First-principles data

Q: What does optB88-vdW//rev-vdW-DF2 give for the reaction CH2CHCH* + O* → CH2CCH* + OH* on the Rh(100) surface (remark: not checked against measurements)?
A: The reaction energy for separately adsorbed reactants and products is -0.37 eV.

Q: What does RPBE//rev-vdW-DF2 give for MoCl5* + Si* ⟶ MoCl4* + SiCl* on the mixed Mo-Si termination of tetragonal MoSi2(110) (remark: this method puts whole depositions too far uphill)?
A: The reaction energy for separately adsorbed reactants and products is -0.34 eV.

Task: estimate the rev-vdW-DF2 result for the reaction WOCl4* + Si* → WOCl3* + SiCl* on Si-terminated tetragonal WSi2(112) precovered with 12.1 O per nm² (surface cell area 1.24 nm²) (remark: this method puts whole depositions too far uphill; the surface itself rearranges; it may split as it lands; the layer rearranges into a higher form than its reference, and a lower one may exist; an adsorbed state may be short-lived; may include a further rebuilding of the surface).
Answer: reaction energy for separately adsorbed reactants and products 0.93 eV

Q: What does HSE06-D3(BJ)//r2SCAN+rVV10 give for the reaction Bi (adatom) + Si (top layer) → Bi (top layer) + Si (adatom) (an adatom's exchange into the top layer) on Si0.75Ge0.25 (001) 2x1, clean, fully strained to Si, in-plane strain −1.0% (2.36 nm² surface cell) (remark: not checked against measurements; one random arrangement of the alloy)?
A: The energy change of the reaction is -0.07 eV and the ΔE_rxn, product at the best site found is -0.28 eV.

Task: estimate the RPBE//rev-vdW-DF2 result for CH3CH2CH2CH2(ads) → CH3CH2CH2CH(ads) + H(ads) on the Ir(100) surface (remark: not checked against measurements).
Answer: reaction energy for separately adsorbed reactants and products -0.46 eV

Task: estimate the rev-vdW-DF2 on r2SCAN+rVV10 geometries result for the reaction Si-O + H2S → Si-SH + H-O of one molecule with one Si-O bond in borophosphosilicate glass with three B and two P to 14 Si (modelled as Si28B6P4O75) (at one 1.6 Å bond picked for a low product, with the attacked Si bonded to 4 O, and the leaving O to 1 B and 1 Si at an angle of 140° to the bond) (remark: the same calculation in r2SCAN+rVV10 missed its lab check on reaction energies; the glass is a bond-switching model).
Answer: reaction energy ΔE referenced to the isolated molecule and the bare glass, negative if favorable 0.15 eV

Q: What does rev-vdW-DF2 give for Si3H8* + I* → SiH3SiH2SiH2* + HI* on Si-terminated NbSi2(10-12) with an I precoverage of 5.2 per nm² (surface cell area 1.53 nm²) (remark: not checked against measurements; an adsorbed state may be short-lived; the layer rearranges into a higher form than its reference, and a lower one may exist)?
A: The reaction energy for separately adsorbed reactants and products is 0.50 eV.

Q: What does RPBE//r2SCAN+rVV10 give for the etch step (*O)SiF3 + HF(g) + NH3(g) → *OH + NH3(g) + SiF4(g) (HF breaking the last Si-O back bond, with NH3 as the proton's relay; once the site has reacted with 2 HF) on a-SiO2 (4.1 F/nm²) (reaction site: Si, initial bonds to F: 1.56, 1.57 and 1.57 Å, to O: 1.60 Å, bond broken: 1.60 Å, cell area: 1.45 nm²) (remark: not checked against measurements; one patch of a glass that a learned potential made; one site of one small amorphous model; the surface is metastable, as it has a lower form)?
A: The reaction energy ΔEr (free reactants → free products) is -0.66 eV, the reaction energy from separated reactants to adsorbed products is -0.01 eV and the desorption energy E_des of both gas-phase products is -0.65 eV.

Q: What does r2SCAN+rVV10//rev-vdW-DF2 give for HN(CH3)2(ads) → N(CH3)2(ads) + H(ads) on the Pt(111) surface (remark: not checked against measurements)?
A: The reaction energy for separately adsorbed reactants and products is 0.54 eV.

Task: estimate the RPBE//r2SCAN+rVV10 result for the ligand transfer F* + AlCl(CH3)2 → CH3* + AlFCl(CH3), which hands CH3 to a top Hf atom (originally bonded to 6 F; already with 2 CH3 in place of as many F) on HfF4(100) facet (1.52 nm² surface cell) (remark: not checked against measurements; other bonds change too).
Answer: reaction energy from the separated reactants to the adsorbed products, before desorption 1.12 eV

Task: estimate the r2SCAN+rVV10//rev-vdW-DF2 result for the reaction Al(CH3CH(CH2)CH3)3Cl* + Cu* → Al(CH3CH(CH2)CH3)2Cl* + Cu(CH3CH(CH2)CH3)* on Al/Cu-terminated η2-CuAl(001) (axes b < c < a) (remark: this method puts whole depositions too far uphill).
Answer: reaction energy for separately adsorbed reactants and products -1.04 eV

Q: What does RPBE//rev-vdW-DF2 give for CH3CHCHC* → CH2CHCHC* + H* on Si-terminated HfSi(210) (b < c < a) (remark: not checked against measurements)?
A: The reaction energy for separately adsorbed reactants and products is 0.55 eV.